Calculated properties

According to r²SCAN+U, Ba3CoO9Sb2 (space group P63/mmc) has an average Ba vibrational frequency ωav of 97 cm⁻¹, an average Co vibrational frequency ωav of 197 cm⁻¹, an average Sb vibrational frequency ωav of 243 cm⁻¹ and an average O vibrational frequency ωav of 389 cm⁻¹.
At the r2SCAN level, O26Si4Sr3Ta6 (space group P-62m) shows an average Sr vibrational frequency ωav of 89 cm⁻¹, an average Ta vibrational frequency ωav of 181 cm⁻¹, an average Si vibrational frequency ωav of 607 cm⁻¹ and an average O vibrational frequency ωav of 464 cm⁻¹.
According to r²SCAN+rVV10, CdCsSe3Y (space group Cmcm) has an average Cs vibrational frequency ωav of 55 cm⁻¹, an average Y vibrational frequency ωav of 132 cm⁻¹, an average Cd vibrational frequency ωav of 110 cm⁻¹ and an average Se vibrational frequency ωav of 133 cm⁻¹.
At the r2SCAN level, Cu2La (space group P6/mmm) shows an average La vibrational frequency ωav of 86 cm⁻¹ and an average Cu vibrational frequency ωav of 126 cm⁻¹.
At the r²SCAN+rVV10 level, CsRbS3V (space group C2/m) shows an average Cs vibrational frequency ωav of 56 cm⁻¹, an average Rb vibrational frequency ωav of 74 cm⁻¹, an average V vibrational frequency ωav of 301 cm⁻¹ and an average S vibrational frequency ωav of 216 cm⁻¹.
At the r2SCAN level, pyrochlore O7Sm2Sn2 shows an average Sm vibrational frequency ωav of 129 cm⁻¹, an average Sn vibrational frequency ωav of 219 cm⁻¹ and an average O vibrational frequency ωav of 434 cm⁻¹.
According to r2SCAN, kyawthuite (BiO4Sb) has an average Bi vibrational frequency ωav of 109 cm⁻¹, an average Sb vibrational frequency ωav of 239 cm⁻¹ and an average O vibrational frequency ωav of 440 cm⁻¹.
At the r2SCAN level, RbIn3Cr2O8(OH)6 (space group R-3m) shows an average Rb vibrational frequency ωav of 88 cm⁻¹, an average In vibrational frequency ωav of 164 cm⁻¹, an average Cr vibrational frequency ωav of 446 cm⁻¹, an average O vibrational frequency ωav of 426 cm⁻¹ and an average H vibrational frequency ωav of 1648 cm⁻¹.